Formula; Symmetry; Theory; Remark; Energy of mixing from Hf3Se5Te and Hf3S5Te in the R3 structure [meV/atom]
Hf3S4SeTe; #1; r2SCAN+rVV10; doubtful: it includes the strain energy of another functional's geometry; -0.084
Hf3S3Se2Te; #1; rev-vdW-DF2; -; -0.348